At the HSE level, the (1 0 -1) facet of brannerite-type manganese metavanadate (top layer O, then O and VO, from the bulk band edges) shows an ionization energy of 6.94 eV.
At the r²SCAN level, the (001) surface of LaCF (C2/m) (ending in F over La) shows a surface energy of 0.44 J/m2.
According to r2SCAN with HSE06 band edges, Sr-site La in SrSnSi₃O₉ (P-6c2) (in the growth that favours it most) (remark: further charges may be stable) has a formation energy with Fermi level at valence band top (charge +1) of -2.83 eV and a formation energy with Fermi level at valence band top (charge -1) of 6.89 eV.
According to r²SCAN, the (0 0 1) facet of ZrFe₂Si₂ (I4/mmm) (top layer Si, then 2 Fe) has a work function of 4.56 eV.
At the r2SCAN+rVV10 level, C₈H₇EuO₉S (P-1) shows a nearest neighbours (H–O) of 0.97 Å, a nearest neighbours (H–C) of 1.08 Å, a nearest neighbours (C–O) of 1.26 Å, a nearest neighbours (C–C) of 1.38 Å, a nearest neighbours (O–S) of 1.46 Å and a nearest neighbours (Eu–O) of 2.40 Å.
At the r²SCAN level, La on Hf's site next to Si on Hf's site in HfZrO4 (Pc) (an ordered alloy) (remark: La_Hf–Si_Hf(-1) can rearrange into a lower defect; some electrons of La_Hf–Si_Hf(-3) may be the host's own) shows a transition level above valence band (-1/-3) of 4.52 eV.
At the r²SCAN level, the (110) surface of HfZr4C5 (I4/mmm) (ending in HfZr4C5 over HfZr4C5) shows a surface energy of 1.74 J/m2.
At the HSE level, a vacant O site in orthorhombic vanadium pentoxide (Pmmn) (site 4e at 0.25 0.1 0.49) (remark: further charges may be stable) shows a transition level above valence band (+2/+1) of 1.83 eV and a transition level below conduction band (+2/+1) of 1.54 eV.